{"compound": "pristine (0001) facet of α-phase Al2O3", "system": "N atom (bonded to 2 C and Ta, and to Al of the surface; N-C 1.48 to 1.49 Å, N-Ta 2.44 Å, N-surface Al 1.94 Å) of intact adsorbed Ta(NMe2)5, coverage 0.73 per nm²", "method": "HSE06 ΔSCF on r²SCAN+rVV10 geometries", "remark": "not checked against measurements; partly dissociated, with a bond stretched by over 18%; at best metastable, as a reacted form is lower", "N 1s binding energy shift with respect to N bonded to 2 C and Ta in gaseous pentakis(dimethylamido)tantalum, average of 5 such atoms [eV]": 0.57}
{"compound": "(0001) face of AlN with three quarters of its outermost aluminum atoms bound to OH and the remainder to H2O", "system": "N atom (bonded to 2 C and Hf) of intact adsorbed Hf(NMe2)4, coverage 1.00 per nm²", "method": "PBEsol ΔSCF on r²SCAN+rVV10 geometries", "remark": "not checked against measurements; the slab has an unscreened polarization field; the surface is metastable, as it has a lower form; at best metastable, as a reacted form is lower", "shift of the nitrogen 1s binding energy from that of nitrogen bonded to 2 C and one Hf in tetrakis(dimethylamino)hafnium vapour [eV]": -0.88}
{"compound": "wurtzite GaN", "system": "complex formed by Ca replacing Ga and Sn replacing Ga (CaGa–SnGa), charge 0, atom: N with 2 Ga at 1.91 Å, 1 Sn at 2.00 Å and 1 Ca at 2.26 Å, 2.0 Å from the defect", "method": "r²SCAN ΔSCF", "remark": "such values missed their lab check", "ΔBE(N 1s) vs. defect-free bulk [eV]": -0.36, "N 1s BE shift due to initial-state effects, relative to the perfect lattice [eV]": -0.40, "core-hole screening component of the nitrogen 1s XPS chemical shift vs. the defect-free crystal [eV]": 0.04}
{"compound": "Si3N4/Al0.25Ga0.75N stack with interfaces on the polar Al0.25Ga0.75N faces", "system": "N atom (bonded to 3 Si at 1.66 to 1.76 Å; 5.3 Å from the defect's centre; 5.4 Å into the amorphous Si3N4 from the interface at the metal face (0001) of Al0.25Ga0.75N) at an N vacancy (charge 0; spin moment 1 μB; 3.7 Å into the amorphous Si3N4 from the interface at the N face (000-1) of Al0.25Ga0.75N) in a stack", "method": "HSE06 ΔSCF", "remark": "atoms' shifts narrowly missed their lab check; one small model of the interface; the mean of any spin-split line; the carrier is trapped on other atoms nearby", "change in the same atom's N 1s binding energy on introducing the defect [eV]": 0.09}
{"compound": "baddeleyite (ZrO2)", "system": "complex formed by N replacing O and Sr replacing Zr (NO–SrZr), charge -1, on the O site with 3 Zr at 2.05 to 2.16 Å, atom: N with 1 O at 1.53 Å, 3 Zr at 2.08 to 2.53 Å and 1 Sr at 2.68 Å, part of the defect", "method": "r²SCAN ΔSCF", "remark": "such values missed their lab check", "N 1s core-level binding energy shift relative to substitutional N on the O site in charge state -1 [eV]": 2.58, "initial-state component of the N 1s XPS chemical shift, referenced to nitrogen substituting for oxygen in the -1 charge state [eV]": 2.14, "final-state component of the N 1s CLS (vs. N_O with q = -1) [eV]": 0.44}
{"compound": "clean m-HfO2(-111)", "system": "N atom (bonded to 2 C and Si, and to Hf of the surface; one of 2 alike) of intact adsorbed SiH(NMe2)3, coverage 0.76 per nm²", "method": "PBEsol ΔSCF on r²SCAN+rVV10 geometries", "remark": "not checked against measurements", "N 1s binding energy shift with respect to N bound to 2 C and one Si in gaseous tris(dimethylamino)silane [eV]": 0.15}
{"compound": "amorphous Si3N4 terminated with 4.3 F and 4.3 NH per nm²", "system": "N atom (bonded to 3 H, and to Si of the surface; donating an H bond to N) of intact adsorbed NH3, coverage 0.86 per nm²", "method": "PBEsol ΔSCF on r²SCAN+rVV10 geometries", "remark": "not checked against measurements; one small patch, and a learned potential made the glass; the surface is metastable, as it has a lower form", "XPS chemical shift of N 1s vs. N bonded to 3 H in NH3(g) [eV]": 0.61}